Computed values

| Formula | Space group | Case | Theory | Remark | Result | observed |
|---|---|---|---|---|---|---|
| Y2SeS2 | Immm, No. 71 | - | strained cells' levels (r2SCAN, without spin-orbit coupling) | - | holes' deformation potential 2.3 eV | - |
| YMn8Fe4 | Cm, No. 8 | - | r2SCAN meta-GGA | - | net moment 0.11 μB/atom | - |
| Ba2TaO4 | I4/mmm, No. 139 | - | r2SCAN meta-GGA | - | density 7.70 g/cm³; cohesive energy 6.39 eV/atom; states at Fermi level 0.29 per eV per atom | - |
| (0 0 1)-oriented Li2ZnSnSe4 surface | I-42m, No. 121 | - | r2SCAN+rVV10 | - | ionization energy 4.57 eV | - |
| Hf2AlN MAX phase | P63/mmc | compare: mixture | RPBE against the same mixture relaxed again | - | energy in RPBE above the mixture of its competing phases 9 meV per atom | - |
| HgZn2S3 | Cmc2_1, No. 36 | - | r2SCAN+rVV10 | - | volume 21.2 Å³/atom | - |
| Ta3NbC | C2/m, No. 12 | - | r2SCAN meta-GGA | - | width of the hyperbolic range of photon energy 0.00 eV; chroma C* 2; lightness L* 78.5; redness a* 1; yellowness b* 2; least plasma energy over polarisations 3.19 eV | - |
| Rb2InTe2 | P21/c | - | DD-RSH-CAM with spin-orbit coupling | - | calculated excess of the least direct gap over the band gap by DD-RSH-CAM 0.45 eV | - |
| ZnIn2TeS3 | P2/m, No. 10 | - | a photodiode's simulation (drift-diffusion, with HSE06's gap and carriers and r2SCAN+rVV10's spectrum) | for evenly absorbed light, since the calculation absorbs none | photodiode bandwidth 4.64 GHz; saturation current density 811.0 A/cm² | - |
| La6TcCo | P-31m | - | r2SCAN+rVV10 | - | net moment 0.00 μB/atom | - |
| ordered AlSb0.5P0.5 | I-42d, No. 122 | temperature: 300, mass of: P, mass: 121.8 | Boltzmann equation in r2SCAN, with P's mass set to 121.8 | - | share of the lattice thermal conductivity that is tunnelling between modes at 300 K by the Boltzmann equation in r2SCAN, with one element's mass changed 0.32 %; share of the heat-carrying phonons' scattering that is by four-phonon collisions at 300 K by the Boltzmann equation in r2SCAN, with one element's mass changed 24.8 %; free path beyond which half of the heat is carried at 300 K by the Boltzmann equation in r2SCAN, with one element's mass changed 251.8 nm; lattice thermal conductivity along a at 300 K by the Boltzmann equation in r2SCAN, with one element's mass changed 66.55 W/(m K); lattice thermal conductivity along b at 300 K by the Boltzmann equation in r2SCAN, with one element's mass changed 66.55 W/(m K); lattice thermal conductivity along c at 300 K by the Boltzmann equation in r2SCAN, with one element's mass changed 58.86 W/(m K) | - |
| BaZr4Te8 | R-3m, No. 166 | - | DFT (PBEsol) | - | phonon-limited resistivity at 300 K 119.8 μΩ cm | - |
| Nb3Se2S4 | C2/m, No. 12 | - | r2SCAN+rVV10 | - | density 5.10 g/cm³; energy above competing phases 53 meV/atom; cohesive energy 5.34 eV/atom; states at Fermi level 0.42 per eV per atom | - |
| thortveitite-type In2Ge2O7 | C2/m, No. 12 | - | PBEsol, harmonic | - | lowest optical phonon at Γ (negative if imaginary) by PBEsol -66 cm⁻¹; highest phonon at Γ without the LO shift by PBEsol 978 cm⁻¹; lowest phonon among the waves that double the cell (negative if imaginary) by PBEsol -75 cm⁻¹; most imaginary phonon (negative, or 0 if there is none) by PBEsol -75 cm⁻¹; top of the phonon spectrum by PBEsol 1020 cm⁻¹ | - |
| KH | Fm-3m, No. 225 | - | r2SCAN meta-GGA | - | energy of formation -0.29 eV/atom | formation enthalpy = -57.7 kJ/mol (fcc) |
| Hf2TaMn3 | P-3m1, No. 164 | - | DFT (PBEsol) | - | bulk modulus 203 GPa | - |